Calculated properties

## bixbyite In2O3 (Ia-3), Ge on In's site next to N on O's site, charge +1, spin 1/2, on the In site with 6 O at a mean 2.18 Å, about C1 symmetry, nucleus: In with 6 O at 2.12 to 2.29 Å, 4.06 Å from the atom with the most spin
r²SCAN on HSE06 geometries results
remark: this charge is never the stable one; the isotropic part lacks core polarization
isotropic part of the ¹¹⁵In hyperfine interaction: -12.9 MHz
anisotropic ¹¹⁵In hyperfine interaction constant b (A∥ = a + 2b): 0.19 MHz